DFT results

When Cs$_3$GaF$_6$ (space group Fm$\bar{3}$m, cubic) is calculated with DFT (r2SCAN) (remark: without LO-TO splitting), the ω$_{max}$(Γ) is 537 cm-1.